Simulation summary

formula & symmetry & system & theory & remark & result \\
\hline
magnesium aluminium oxide & Fd-3m & spinel, [111] tension, all other stress components relaxed & PBEsol & - & true stress σ at a tensile strain of 15% 41.8 GPa; true stress σ at a tensile strain of 17.5% 43.2 GPa; true stress σ at a tensile strain of 20% 43.0 GPa; true stress σ at a tensile strain of 22.5% 41.8 GPa \\
niobium(III) nitride & Fm-3m & strained along the (111) plane normal, no lateral cell relaxation & r2SCAN & in r2SCAN the structure is unstable, or nearly so, even before it's strained & true stress σ at a tensile strain of 36% 76.8 GPa; true stress σ at a tensile strain of 39% 79.7 GPa; true stress σ at a tensile strain of 42% 81.9 GPa; true stress σ at a tensile strain of 45% 83.6 GPa; true stress σ at a tensile strain of 48% 84.7 GPa; true stress σ at a tensile strain of 51% 85.3 GPa \\